Calculated properties

rhombohedral CrGeSTe [No. 166] by BLYP -> net spin moment 1.00 Bohr magnetons per atom
FeGa2O4 [P-3m1] by rVV10 -> net spin moment 0.60 Bohr magnetons per atom